First-principles data

Sc4Rh7Ge6 in Im-3m, r2SCAN structure
functional: r2SCAN + SOC
product ρλ of resistivity and mean free path (constant mean free path): 21.4 ×10⁻¹⁶ Ω m²